DFT results

According to r2SCAN+rVV10 on rev-vdW-DF2 geometries, an ordered monolayer of the phosphonic acid C11H26NO3P (R-PO(OH)2 → RPO3H* + ½ H2, R = 11-aminoundecyl) on bare Cu(100) surface (molecules packed at 3.94 per nm², 1 to a cell) (remark: this kind of calculation missed its lab check; such changes were mostly too negative) has a work function difference (coated minus uncoated) of -2.42 eV.

At the r2SCAN+rVV10 level, a polar Pca2_1 Hf0.5Zr0.5O2(001) slab between the Ti faces of two TiN(111) electrodes shorted together (8 cation planes thick, ordered alloy, rock-salt TiN strained to fit the film, abrupt single-domain model, polarization counted from cubic fluorite, with Ta in place of the metal of the electrode's first plane at its top interface, polarized toward the top interface, at the interface that the polarization points toward) (remark: not checked against measurements) shows a density of atomic contacts across the interface between film-side O and electrode-side Ta of 12.6 per nm², a smallest interatomic separation between film-side O and electrode-side Ta of 2.08 Å, an average contact length d_avg from oxygen in the film to tantalum in the electrode of 2.17 Å, a density of atomic contacts across the interface between film-side Hf and electrode-side Ta of 15.1 per nm², a smallest interatomic separation between film-side Hf and electrode-side Ta of 2.87 Å and an average contact length d_avg from hafnium in the film to tantalum in the electrode of 3.38 Å.

At the LAK ΔSCF on r2SCAN geometries level, the O atom (of those within 4 Å) whose 1s level changes most at an O vacancy (charge 0) in amorphous InGaZnO_x (In/Ga/Zn molar ratio 1/1/2) (remark: not checked against measurements; a learned potential made the glass; some sites may ionize in a larger cell; some sites aren't minima in HSE06; some sites include a lasting rearrangement of the glass) shows a mean O 1s core-level binding-energy shift over the 3 sites bonded to 1 In, 1 Ga and 1 Zn (relative to the O mean in the defect-free film) of -0.16 eV and a mean O 1s core-level binding-energy shift over the 7 sites bonded to 1 In, 1 Ga and 2 Zn (relative to the O mean in the defect-free film) of 0.04 eV.

According to DFT-PBEsol, the band of the rock of CH3 bonded to Si (mixed with the rock of CH3 bonded to Ga; 2 modes per cell) at the reacting site after the step Ga(CH3)3(g) → Ga(CH3)2* + CH3* (at two bonded surface atoms (bare Si and bare Si)) on otherwise H-covered Si(110) (1.3 nm² cell) (remark: not checked against measurements; the product may have lower forms; rough, from few k-points) has an IIR per cell (in-plane, x + y) of 200 km/mol.

At the HISS level, substitutional nickel on the lanthanum site (Ni(La)) in hexagonal La2O3 [P-3m1, trigonal] (overall spin moment 2 μB when the defect charge is -1, 1 μB when it is -2, metastable arrangement when it is -1) (remark: it has rearranged away from the named sites) shows a total mass-weighted distortion ΔQ (-1/-2) of 3.41 amu^½ Å and a maximum ionic displacement between the -1 and -2 charge states of 0.30 Å.

According to DFT (r2SCAN), an O atom (bonded to 1 In, 1 Ga and 1 Zn; 3.24 Å from the defect) at interstitial H (charge -1; as H on metal; nearest metals Zn at 1.6 Å, Zn at 1.8 Å, Zn at 2.6 Å, Ga at 2.9 Å and Ga at 3.4 Å) in amorphous In-Ga-Zn oxide (In:Ga:Zn = 1:3:6) (remark: not checked against measurements; a learned potential made the glass; usually not the lowest form at this charge; includes a lasting rearrangement of the glass; without the cell's charged background, about 0.2 eV higher per unit of positive charge; with the core hole its sign may differ) has an initial-state ΔBE(O 1s) vs. the O mean in the defect-free film of -0.09 eV and an initial-state oxygen 1s core-electron binding energy minus that of the same atom without the defect of -0.20 eV.

At the HSE06 ΔSCF on r2SCAN geometries level, an O atom (neighbours Zn at 2.13 Å (which has 4 O), In at 2.16 Å (6 O), In at 2.16 Å (5 O), In at 2.24 Å (6 O); 1.73 Å from the defect) at an O vacancy (charge +2; the missing O was bonded to 3 In and 1 Zn; nearest metals Zn at 2.0 Å, In at 2.4 Å, In at 2.5 Å, In at 2.6 Å and In at 3.3 Å) in amorphous In-Zn oxide (In:Zn = 2:1) (remark: not checked against measurements; a learned potential made the glass; without the cell's charged background, about 0.2 eV higher per unit of positive charge) shows an O 1s core-level shift (CLS) from the mean O binding energy in the pristine film of 0.52 eV.

At the LAK on r2SCAN geometries level, an O atom (bonded to 2 Ga and 1 Zn; 3.01 Å from the defect) at an O vacancy (charge +2; the missing O was bonded to 2 In and 2 Zn; nearest metals In at 2.3 Å, In at 2.6 Å, Zn at 2.7 Å, Zn at 3.0 Å and Zn at 3.1 Å) in amorphous In-Ga-Zn oxide (In:Ga:Zn = 2:1:3) (remark: such values missed their lab check; a learned potential made the glass) shows a ¹⁷O quadrupole coupling constant (C_Q) of 4.39 MHz.

At the HSE06 ΔSCF on r2SCAN+rVV10 geometries level, a C atom (bonded to 2 H, C and Al; one of 3 alike) of intact adsorbed AlEt3 on pristine MgO (100) facet (0.71 nm⁻² coverage) (remark: its lab check passed, but had no case like this) shows a C 1s BE (vs. E_vac of the adsorbate-free surface, one-point calibration to experiment) of 287.69 eV.

According to HSE06-D3(BJ)//r2SCAN+rVV10, the ligand transfer F* + TiCl4 → Cl* + TiFCl3, which hands Cl to a top Ga atom (originally bonded to 3 F and 2 O; already with 2 Cl in place of as many F) on fluorinated β-Ga2O3(010), θ(F) = 11.6 nm⁻² (cell area 1.37 nm²) (remark: r2SCAN+rVV10 missed its lab check on barriers; no saddle was found; the ligand ends on another atom; the surface is metastable, as it has a lower form) has an Ea from the adsorbed state of 0.78 eV.

At the r2SCAN with a full core hole level, the O atom (of those within 4 Å) whose 1s level changes most at an O vacancy (charge +2) in amorphous InGaZnO_x (In/Ga/Zn molar ratio 5/1/6) (remark: such values missed their lab check; a learned potential made the glass; some sites aren't minima in HSE06; some sites include a lasting rearrangement of the glass) shows an O K-edge onset for O bonded to 1 In + 1 Ga + 2 Zn (σ = 0.25 Mb, 1 eV broadening, calibrated to expt. ZnO peak, avg. of 5 sites) of 531.72 eV, a mean O K-edge absorption threshold energy over the 5 sites coordinated to 1 In and 3 Zn (defined at 0.25 Mb, 1 eV broadening, energy axis calibrated on the measured ZnO peak) of 531.62 eV, a 28-site mean of the normalised first moment M1/M0 of the O K-edge XAS (528–548 eV integration window, 1 eV broadening, calibrated against the measured ZnO peak) of 538.36 eV, a lowest of 28 site-resolved oxygen K-edge absorption centroids (taken from 528 to 548 eV, spectra broadened by 1 eV and calibrated to the experimental ZnO peak) of 537.74 eV, an O K-edge XANES centroid energy (max. of 28 sites, range 528–548 eV, broadening 1 eV, calibrated to the expt. ZnO peak) of 538.98 eV and a 1σ of the O K-edge XANES centroid (N = 28 sites) of 0.26 eV.

At the r2SCAN+rVV10 with HSE06 band edges level, substitutional rhodium on the zinc site (Rh(Zn)) in MgZnSe2 [P-4m2, tetragonal] (chemically ordered alloy) (remark: less sure for a partly filled d or f shell; a charge may not be stable; the host's gap may be too narrow) shows a (+/2+) thermodynamic transition level above the valence band edge of 0.17 eV and a (+/2+) thermodynamic transition level below the conduction band edge of 2.77 eV.